In2Si2O7 (space group C2/m) by r²SCAN+rVV10 -> calculated band gap 3.6 eV
1T-MoS$_2$, (10$\bar{1}$2) facet by r²SCAN+rVV10 (remark: perhaps lowered by a distortion) -> surface energy 0.3 J/m2
MgCd3Se4 (space group P-43m) by HSE06+D3 -> calculated band gap 2.1 eV
Ba$_8$Bi$_{15}$PO$_{48}$ (space group P312) by HSEsol -> net magnetic moment 0.0 μB/atom
c-In$_2$O$_3$, interstitial sulfur atom by the study of a defect (r²SCAN, against HSE06's band edges) -> defect's formation energy in mid-gap, under the growth that favours it 1.39 eV, interstitial's formation energy in mid-gap, from its element 1.25 eV
Ti$_3$NiSi$_3$ (space group C2/m), (20$\bar{1}$) facet, no spin by r2SCAN -> surface energy 2.0 J/m2
Ti3Ge (space group P42/n), no spin by r²SCAN+rVV10 -> formation energy -0.5 eV/atom
Pb$_4$TiO$_6$ (space group Cc), potassium substituting for lead by the study of a defect (r²SCAN, along one configuration coordinate) -> width of the defect's emission band at half its height, at 300 K 0.56 eV, defect's Huang-Rhys factor 16.3
Hf2GaSb3 (space group P-4m2) by r²SCAN+rVV10 -> net magnetic moment 0.0 μB/atom
GdMnB$_4$ (space group Pbam), (211) facet by r2SCAN (remark: on (211), with the saddle 0.29 eV below the gas) -> barrier to splitting gaseous NH3 in r2SCAN 0.00 eV
RhB (space group P63/mmc), (10-12) surface by RPA, on RPBE's structures -> adsorption energy of CO in the RPA -1.12 eV
ZrCoBC (space group P4/nmm) by r2SCAN (remark: the magnetic order is undecided) -> net magnetic moment 0.0 μB/atom
CuBi (space group Pmma) by r²SCAN+rVV10 -> volume 22 Å³/atom
Co$_3$Ge$_5$Si (space group C2/m) by r2SCAN -> formation energy 0.1 eV/atom
CaNiSi2O6 (space group C2/c) by r²SCAN+U -> largest atomic moment 1.73 μB, magnetisation 0.00 T, lead of parallel spins over the best other order -2 meV per magnetic atom
Y$_3$Pd$_2$In$_3$ (space group Cmcm) by r2SCAN -> formation energy -0.8 eV/atom
MgMo$_2$O$_4$ (space group Fd$\bar{3}$m) by r²SCAN+U+rVV10 -> bulk modulus 161 GPa
orthorhombic SrPbO$_3$ (space group Pnma), element: O by r²SCAN, initial state alone -> mean initial-state estimate of the O 1s binding energy 526.47 eV, range of the initial-state estimates of O 1s over the sites 0.01 eV
perovskite TmVO$_3$, (121) facet by r2SCAN -> surface energy 1.5 J/m2
Er$_3$NiGaS$_7$ (space group P6$_3$) by r²SCAN+rVV10 -> shear modulus 41 GPa, Young's modulus 104 GPa
γ-Ge$_3$N$_4$ by HSE06 -> net magnetic moment 0.0 μB/atom
Pd$_4$AuIn (space group P4/mmm) by r²SCAN+rVV10 -> bulk modulus 174 GPa
Sc$_2$TaN$_3$ (space group Pnma), (203) facet by r²SCAN+rVV10 -> work function 2.2 eV
BaSr$_2$MgSi$_2$O$_8$ (space group P$\bar{3}$m1) by HSE06 -> calculated least direct gap 6.83 eV, calculated band gap with spin-orbit coupling 6.66 eV, density 4.71 g/cm³, energy above competing phases -4 meV/atom